crystal  system  method  C adsorption energy (RPBE) [eV]  O adsorption energy (RPBE) [eV]  DFT-RPBE ΔΔE_ads(C − O) [eV]
Heusler SnNi2Mg  (110) facet  RPBE  2.34  -0.31  2.66